Simulation summary

crystal & space group & method & ΔHf [eV per atom] \\
\hline
Cl5La4P & C2/m & r2SCAN+rVV10 & -2.3 \\